Simulation summary

We ran r2SCAN meta-GGA on B1 YSe and found that its phonon energy at which the cumulative resistivity at 77 K reaches 50% of its total is 8.2 meV.
When La2AgP2O [C2/m, no. 12] is calculated with r2SCAN meta-GGA, the La-projected mean phonon frequency is 119 cm-1, the Ag-projected mean phonon frequency is 105 cm-1, the P-projected mean phonon frequency is 241 cm-1 and the O-projected mean phonon frequency is 327 cm-1.